First-principles data

B-Ta2O5 (C2/c, monoclinic), Y on the Ta site / DD-RSH-CAM / zero phonon line (electron capture at charge -1): 3.57 eV / relaxation energy (electron capture at charge -1): 1.82 eV / mean phonon energy (electron capture at charge -1): 52 meV / lower bound on the Huang Rhys factor (electron capture at charge -1): 35.1 / classical barrier to nonradiative capture (electron capture at charge -1): 0.42 eV / emission peak if radiative (electron capture at charge -1): 1.75 eV
deformation-type (intrinsic) stacking fault on (111) in a random fcc Ag0.75Au0.25 alloy, segregation not included / DFT-r2SCAN (remark: rough) / expansion normal to the fault: 0.03 Å
4H-SiC, Ni on the Si site, 4H polytype, charge -1, spin 3/2, on the hexagonal site of Si, about C3v symmetry, nucleus: Ni with 4 C at 1.97 to 1.99 Å, part of the defect and with the most spin / r2SCAN on HSE06 geometries (remark: transition-metal guests' couplings missed their lab check; much of the isotropic part may be the PAW potential's error; the orbital term is left out, and may be large) / isotropic ⁶¹Ni hyperfine coupling a: 30.9 MHz
Al/W co-substituted Pca2₁ ZrO2 (Al on 6.25% of cation sites, W on 3.12% of cation sites), zero external stress, one Zr29Al2WO64 SQS supercell, one domain, index 1 for the long axis and 3 for the polar axis, pointing along P relative to fluorite / r2SCAN+rVV10 (remark: not checked against measurements) / piezoelectric constant d33,f of a clamped film (along c): -6.32 pm/V
a-In–Ga–Zn–O with cation ratio In:Ga:Zn = 2:2:1, Ga atom (bonded to 5 O; to 4 O without the defect; 2.38 Å from the defect) at interstitial H (charge -1; as a hydroxyl; nearest metals Ga at 2.4 Å, In at 2.6 Å, In at 2.7 Å, In at 3.2 Å and In at 3.2 Å) / DFT-r2SCAN (remark: not checked against measurements; a learned potential made the glass; metals trap two of the electrons, and in HSE06 such forms are almost never as stable as charge +1; includes a lasting rearrangement of the glass; without the cell's charged background, about 0.2 eV higher per unit of positive charge; with the core hole its sign may differ) / initial-state Ga 1s binding-energy shift (relative to its element's mean in the defect-free film): -0.03 eV / initial-state Ga 1s binding-energy shift (relative to the same atom without the defect): -0.15 eV
[1-210] symmetric tilt grain boundary with (30-35) boundary plane in hcp Ru / DFT-r2SCAN (remark: not checked against measurements) / work of separation: 5.12 J/m²
InGaZnO4 (P2/m), P on O's site, Ga and Zn ordered in rows, charge +2, spin 1/2, on the O site with 2 Ga and 2 Zn at a mean 2.03 Å, about C1 symmetry, nucleus: Zn with 3 O at 1.83 to 1.99 Å and 1 P at 2.30 Å, 2.3 Å from the atom with the most spin / DFT-HSE06 (remark: this charge is never the stable one; the isotropic part lacks core polarization) / isotropic ⁶⁷Zn hyperfine coupling a: 22.8 MHz / axial ⁶⁷Zn hyperfine coupling b (A∥ = a + 2b): 12.2 MHz
h-BN (P63/mmc), C on B's site, at the measured lattice, charge +1, D3h symmetry / RPBE / mean distance from C to 3 N neighbours (for the defect's C): 1.374 Å
L12 NbRu3 (Pm-3m) / r2SCAN + Boltzmann transport (remark: this method missed its lab check; the mean free path is too short for Boltzmann transport to be reliable) / phonon-limited resistivity at 295 K: 12.8 μΩ cm / phonon-limited resistivity at 373 K: 16.6 μΩ cm / phonon-limited resistivity at 673 K: 31.1 μΩ cm
rock-salt Ga0.75Sc0.25N doped with 4.17 at.% Lu (cation basis), zero pressure, one Ga34Sc12Lu2N48 SQS / HSE06 on r2SCAN+rVV10 geometries (remark: the same calculation in r2SCAN+rVV10 missed its lab check) / energy relative to the wurtzite phase: 497.7 meV per formula unit
gaseous GaF2Br, name: bromodifluorogallium / binary-encounter-Bethe (BEB) theory on Hartree-Fock orbitals with an ωB97M-V threshold (remark: not checked against measurements) / electron-impact ionization rate coefficient (Maxwellian electrons, kT = 2 eV): 8.2e-17 m³/s / electron-impact ionization rate coefficient (Maxwellian electrons, kT = 3 eV): 8.9e-16 m³/s / electron-impact ionization rate coefficient (Maxwellian electrons, kT = 5 eV): 7.2e-15 m³/s / electron-impact ionization rate coefficient (Maxwellian electrons, kT = 10 eV): 4.4e-14 m³/s
vacancy-compensated Mn-doped Pca2₁ Hf0.5Zr0.5O2, Mn on 3.12% of cation sites and vacancies on 1.56% of O sites, zero pressure, one Zr16Hf15MnO63 SQS / DFT-r2SCAN (remark: not checked against measurements) / Hill bulk modulus: 207 GPa / Hill shear modulus: 105 GPa
SiH(NMe2)3 adsorbed on bare Ir(111), molecular adsorbate, areal density 0.98 nm⁻² / r2SCAN+rVV10 (remark: at best metastable, as a reacted form is lower in r2SCAN+rVV10) / deformation energy of the surface: 0.07 eV / deformation energy of the adsorbate: 0.45 eV / interaction energy of the deformed adsorbate and surface: -2.42 eV / nonlocal dispersion term of the adsorption energy: -0.90 eV
C (Fd-3m, cubic), vacancy–O defect pair (V_C–O_C), net charge 0, S = 1 spin state, roughly trigonal (C_3v) / PBEsol on HSE06 geometries (remark: such values missed their lab check; not corrected for spin contamination) / zero-field splitting D (spin-spin part only): 3201 MHz / size of the zero-field splitting E (spin-spin part only): 0.00 MHz
a free-standing (001) film of 6 cation layers cut from monoclinic (P21/c) Hf0.5Zr0.5O2, Hf and Zr in alternate planes, with 1 × (O replaced by NH) on each face per 27 Å² cell / r2SCAN+rVV10 (remark: not checked against measurements; sensitive to the arrangement of H) / mean cation Bader charge in cation layer 1 (counted from the face with the higher vacuum level): 2.56 e / mean cation Bader charge in cation layer 2 (counted from the face with the higher vacuum level): 2.66 e / mean cation Bader charge in cation layer 3 (counted from the face with the higher vacuum level): 2.66 e / mean cation Bader charge in cation layer 4 (counted from the face with the higher vacuum level): 2.66 e / mean cation Bader charge in cation layer 5 (counted from the face with the higher vacuum level): 2.66 e / mean cation Bader charge in cation layer 6 (counted from the face with the higher vacuum level): 2.55 e
Si0.5Ge0.5(100)-(2×1), with one H on each dimer atom, band of the umbrella of CH3 bonded to N (mixed with the antisymmetric deformation of CH3 bonded to N; 7 modes per cell) at the reacting site after the step Si-H* + Hf(NMe2)4 → Si-Hf(NMe2)3* + HNMe2, 1.2 nm² cell / r2SCAN+rVV10 (remark: one random arrangement of the alloy; the product may have lower forms) / harmonic wavenumber of the band's lowest mode: 1421 cm-1 / harmonic wavenumber of the band's highest mode: 1456 cm-1 / harmonic wavenumber (as seen by a field normal to the surface): 1451 cm-1 / harmonic wavenumber (as seen by a field parallel to the surface): 1444 cm-1
Al2O3 with an amorphous structure, one N2 molecule, diffusion bottleneck in a single cell, its center 1.65 Å from the closest atom of the guest-free glass, closest contact d(N–Al) = 1.89 Å / rev-vdW-DF2 on r2SCAN+rVV10 geometries (remark: not checked against measurements; a learned potential made the glass; bonds of the glass change; for the intact gas, which may also react with the glass; the gas only turns or shifts at the saddle; the gas is partly an ion, which semilocal DFT favours; a lower path may be missing) / barrier to permeation (highest point of the easiest path through the glass, relative to the free gas): 5.34 eV / barrier to diffusion (highest point of the easiest path through the glass, relative to the lowest site): 4.64 eV
rock-salt AlN doped with 16.7 at.% In (cation basis), zero pressure, one Al40In8N48 SQS / DFT (LDA) (remark: the same calculation in r2SCAN+rVV10 missed its lab check) / energy relative to the wurtzite phase: 342.2 meV per formula unit
pristine (001) facet of C54-type TiSi2, surface Si atom (bonded to 4 Ti and 2 Si, and to Al of the adsorbate; 0.1 Å below the adsorbate-free surface's top heavy atom) beside intact adsorbed AlMe2Cl, surface coverage 0.64 nm⁻² / RPBE ΔSCF on r2SCAN+rVV10 geometries (remark: its lab check passed, but had no case like this; the thin slab distorts; the surface is metastable, as it has a lower form; at best metastable, as a reacted form is lower) / core-level Si 2p3/2 binding energy (from the Fermi level, calibrated to one measured line): 99.01 eV / core-level Si 2p3/2 binding-energy shift (relative to the substrate's own line): -0.06 eV
amorphous carbon-doped silicon oxide (SiCOH) with a methyl/Si molar ratio of unity (represented by Si22C22O33H66), reaction Si-O + HCl → Si-Cl + H-O of one molecule with one Si-O bond, a single typical 1.63 Å bond between the attacked Si (bound to 3 O, 1 C) and the leaving O (bound to 2 Si, bond angle 133°) / r2SCAN+rVV10 (remark: this method missed its lab check on reaction energies; the glass is a bond-switching model) / free energy of reaction (each gas at 1 bar, 25 °C): 0.87 eV / free energy of reaction (each gas at 1 bar, 400 °C): 1.43 eV / free energy of reaction (each gas at 1 bar, 900 °C): 2.14 eV
N vacancy near the interface of Si3N4 on the polar faces of GaN, N-face (000-1) GaN/a-Si3N4 interface 2, site 5.3 Å into the Si3N4, bonded to 3 Si, EF = E_VBM of GaN, μ from N2 molecules / HISS (remark: one site in one model; not checked against measurements) / formation energy (charge 0): 3.27 eV / formation energy (charge -1): 6.36 eV
gas-phase reaction Si(CH3)3(N(CH3)2) + SiF(OH)(OSiH3)2 → Si(CH3)3(OSiF(OSiH3)2) + HN(CH3)2, second reactant: a molecular model of a silanol beside a fluoride; surface modeled: silica / PBE0-D3(BJ)//ωB97X-D3(BJ) (remark: not checked against measurements) / activation enthalpy at 298 K (from separated reactants, singlet path): 15.1 kJ/mol
W(110)/wz-AlN(0001)/W(110) heterostructure under short-circuit conditions, 6-cation-layer monodomain film, abrupt interfaces, body-centered cubic tungsten strained to match / LDA on r2SCAN+rVV10 geometries (remark: not checked against measurements; the film is so thin that its interfaces distort its middle) / out-of-plane electric field in the film (negative if it opposes the polarization): 6.6 MV/cm
gas-phase dissociative ionization e⁻ + TaF5(thf) → TaF5⁺ + THF + 2 e⁻, thf: tetrahydrofuran / ωB97M-V//ωB97X-D3(BJ) (remark: not checked against measurements) / thermochemical threshold energy at 0 K: 14.69 eV